{"compound": "single N-for-O substitution in amorphous-phase InGaZnO4", "system": "O site originally coordinated by Ga (1.89 Å), two Zn (2.07 and 2.15 Å) and In (2.13 Å)", "method": "DFT-r2SCAN", "remark": "a learned potential made the glass; not checked against measurements, and a related check on crystals missed; a single hole may be bound too weakly; one site in one model", "effective U parameter (correlation energy) [eV]": 0.35}